r2SCAN+rVV10 predicts that a single P atom on a pristine freestanding 1H-WSe₂ monolayer (at the transition state for passing through) (remark: bonds of the sheet break open) has a highest harmonic normal-mode frequency of the guest with all host atoms fixed of 558 cm^-1, a 2nd highest harmonic vibrational frequency of the guest (sheet fixed) of 441 cm^-1 and a wavenumber of the guest's 3rd highest vibration in the harmonic approximation (sheet immobilized) of 218 cm^-1.
DFT-PBEsol predicts that W substituting for Ti at the coincidence interface of C54 TiSi2(001) with Ta-terminated WC-type TaN(0001) (one solute atom per 1.38 nm², matched at 7:19 surface cells, rotated by 4.2°, TaN strained by -1.2% and -1.8%, with a the shortest axis and c the longest) (remark: the same calculation in r2SCAN missed its lab check; an idealized interface, with no sites tried inside the TaN; the conductor would break within itself first) has a solute-induced change in the work of separation per solute atom in the Rice-Wang model, solute on the TiSi₂ side after fracture (negative = embrittling) of 0.28 eV.